## CuHg₂GaTe₄ (I4̄2m, No. 121), temperature: 300
Boltzmann equation in PET-MAD, on a structure that the potential relaxed and DFT didn't results
average κ_L at 300 K (MLIP, BTE): 1.40 W/(m·K)
highest principal lattice thermal conductivity at 300 K from the Peierls–Boltzmann equation with a machine-learned force field: 1.59 W/(m·K)
min. principal κ_L (300 K, BTE, MLIP): 1.02 W/(m·K)
κ_L anisotropy (max/min) at 300 K from the phonon BTE with an ML potential: 1.56
direction-averaged LTC in the isotopically pure limit at 300 K (MLP-based phonon BTE): 1.41 W/(m·K)
mean relative phonon linewidth at 300 K (BTE, machine-learning potential): 3.84 %

## magnesium plumbide (Mg₂Pb) (Fm3̄m, No. 225), temperature: 300
Boltzmann equation in PET-MAD, on a structure that the potential relaxed and DFT didn't results
average κ_L at 300 K (MLIP, BTE): 6.38 W/(m·K)
highest principal lattice thermal conductivity at 300 K from the Peierls–Boltzmann equation with a machine-learned force field: 6.38 W/(m·K)
min. principal κ_L (300 K, BTE, MLIP): 6.38 W/(m·K)
κ_L anisotropy (max/min) at 300 K from the phonon BTE with an ML potential: 1.00
direction-averaged LTC in the isotopically pure limit at 300 K (MLP-based phonon BTE): 6.56 W/(m·K)
mean relative phonon linewidth at 300 K (BTE, machine-learning potential): 1.25 %

## NaInSi (F4̄3m, No. 216), temperature: 300
Boltzmann equation in PET-MAD, on a structure that the potential relaxed and DFT didn't results
average κ_L at 300 K (MLIP, BTE): 4.30 W/(m·K)
highest principal lattice thermal conductivity at 300 K from the Peierls–Boltzmann equation with a machine-learned force field: 4.30 W/(m·K)
min. principal κ_L (300 K, BTE, MLIP): 4.30 W/(m·K)
κ_L anisotropy (max/min) at 300 K from the phonon BTE with an ML potential: 1.00
direction-averaged LTC in the isotopically pure limit at 300 K (MLP-based phonon BTE): 4.31 W/(m·K)
mean relative phonon linewidth at 300 K (BTE, machine-learning potential): 2.14 %

## YWN3 (Pbcn), temperature: 300
Boltzmann equation in PET-MAD, on a structure that the potential relaxed and DFT didn't results
average κ_L at 300 K (MLIP, BTE): 4.88 W/(m·K)
highest principal lattice thermal conductivity at 300 K from the Peierls–Boltzmann equation with a machine-learned force field: 7.59 W/(m·K)
min. principal κ_L (300 K, BTE, MLIP): 3.30 W/(m·K)
κ_L anisotropy (max/min) at 300 K from the phonon BTE with an ML potential: 2.30
direction-averaged LTC in the isotopically pure limit at 300 K (MLP-based phonon BTE): 4.89 W/(m·K)
mean relative phonon linewidth at 300 K (BTE, machine-learning potential): 1.67 %

## NbV₃P₄O₂₀ (I4, No. 79), temperature: 300
Boltzmann equation in PET-MAD, on a structure that the potential relaxed and DFT didn't results
average κ_L at 300 K (MLIP, BTE): 6.84 W/(m·K)
highest principal lattice thermal conductivity at 300 K from the Peierls–Boltzmann equation with a machine-learned force field: 8.86 W/(m·K)
min. principal κ_L (300 K, BTE, MLIP): 2.80 W/(m·K)
κ_L anisotropy (max/min) at 300 K from the phonon BTE with an ML potential: 3.17
direction-averaged LTC in the isotopically pure limit at 300 K (MLP-based phonon BTE): 6.84 W/(m·K)
mean relative phonon linewidth at 300 K (BTE, machine-learning potential): 1.36 %

## barium platinate (BaPtO₃) (Cmcm, No. 63), temperature: 300
Boltzmann equation in PET-MAD, on a structure that the potential relaxed and DFT didn't results
average κ_L at 300 K (MLIP, BTE): 22.12 W/(m·K)
highest principal lattice thermal conductivity at 300 K from the Peierls–Boltzmann equation with a machine-learned force field: 36.19 W/(m·K)
min. principal κ_L (300 K, BTE, MLIP): 11.51 W/(m·K)
κ_L anisotropy (max/min) at 300 K from the phonon BTE with an ML potential: 3.14
direction-averaged LTC in the isotopically pure limit at 300 K (MLP-based phonon BTE): 22.41 W/(m·K)
mean relative phonon linewidth at 300 K (BTE, machine-learning potential): 1.66 %

## K₃In₁₃As₁₀ (R3m, No. 160), temperature: 300
Boltzmann equation in PET-MAD, on a structure that the potential relaxed and DFT didn't results
average κ_L at 300 K (MLIP, BTE): 0.76 W/(m·K)
highest principal lattice thermal conductivity at 300 K from the Peierls–Boltzmann equation with a machine-learned force field: 0.78 W/(m·K)
min. principal κ_L (300 K, BTE, MLIP): 0.76 W/(m·K)
κ_L anisotropy (max/min) at 300 K from the phonon BTE with an ML potential: 1.03
direction-averaged LTC in the isotopically pure limit at 300 K (MLP-based phonon BTE): 0.77 W/(m·K)
mean relative phonon linewidth at 300 K (BTE, machine-learning potential): 2.85 %

## Cu₃VTeS₃ (R3m, No. 160), temperature: 300, grain: 50
Boltzmann equation in PET-MAD, on a structure that the potential relaxed and DFT didn't results
average κ_L at 300 K (MLIP, BTE): 7.26 W/(m·K)
highest principal lattice thermal conductivity at 300 K from the Peierls–Boltzmann equation with a machine-learned force field: 7.31 W/(m·K)
min. principal κ_L (300 K, BTE, MLIP): 7.24 W/(m·K)
κ_L anisotropy (max/min) at 300 K from the phonon BTE with an ML potential: 1.01
direction-averaged LTC in the isotopically pure limit at 300 K (MLP-based phonon BTE): 7.45 W/(m·K)
mean relative phonon linewidth at 300 K (BTE, machine-learning potential): 1.72 %

## SnGe₃O₈ (Cmmm, No. 65), temperature: 300
Boltzmann equation in PET-MAD, on a structure that the potential relaxed and DFT didn't results
average κ_L at 300 K (MLIP, BTE): 27.90 W/(m·K)
highest principal lattice thermal conductivity at 300 K from the Peierls–Boltzmann equation with a machine-learned force field: 35.65 W/(m·K)
min. principal κ_L (300 K, BTE, MLIP): 22.40 W/(m·K)
κ_L anisotropy (max/min) at 300 K from the phonon BTE with an ML potential: 1.59
direction-averaged LTC in the isotopically pure limit at 300 K (MLP-based phonon BTE): 29.16 W/(m·K)
mean relative phonon linewidth at 300 K (BTE, machine-learning potential): 0.98 %

## Mg4VO5 (R-3m), temperature: 300
Boltzmann equation in PET-OMat, on a structure that the potential relaxed and DFT didn't results
average κ_L at 300 K (MLIP, BTE): 19.36 W/(m·K)
highest principal lattice thermal conductivity at 300 K from the Peierls–Boltzmann equation with a machine-learned force field: 21.61 W/(m·K)
min. principal κ_L (300 K, BTE, MLIP): 14.86 W/(m·K)
κ_L anisotropy (max/min) at 300 K from the phonon BTE with an ML potential: 1.45
direction-averaged LTC in the isotopically pure limit at 300 K (MLP-based phonon BTE): 20.96 W/(m·K)
mean relative phonon linewidth at 300 K (BTE, machine-learning potential): 0.90 %

## K₄Ga₄Ge₁₉ (P4̄3n, No. 218), temperature: 300
Boltzmann equation in PET-MAD, on a structure that the potential relaxed and DFT didn't results
average κ_L at 300 K (MLIP, BTE): 3.00 W/(m·K)
highest principal lattice thermal conductivity at 300 K from the Peierls–Boltzmann equation with a machine-learned force field: 3.00 W/(m·K)
min. principal κ_L (300 K, BTE, MLIP): 3.00 W/(m·K)
κ_L anisotropy (max/min) at 300 K from the phonon BTE with an ML potential: 1.00
direction-averaged LTC in the isotopically pure limit at 300 K (MLP-based phonon BTE): 3.05 W/(m·K)
mean relative phonon linewidth at 300 K (BTE, machine-learning potential): 1.58 %

## CuPdO₂ (Pmna, No. 53), temperature: 300
Boltzmann equation in PET-OMat, on a structure that the potential relaxed and DFT didn't results
average κ_L at 300 K (MLIP, BTE): 34.85 W/(m·K)
highest principal lattice thermal conductivity at 300 K from the Peierls–Boltzmann equation with a machine-learned force field: 38.97 W/(m·K)
min. principal κ_L (300 K, BTE, MLIP): 29.87 W/(m·K)
κ_L anisotropy (max/min) at 300 K from the phonon BTE with an ML potential: 1.30
direction-averaged LTC in the isotopically pure limit at 300 K (MLP-based phonon BTE): 36.37 W/(m·K)
mean relative phonon linewidth at 300 K (BTE, machine-learning potential): 0.89 %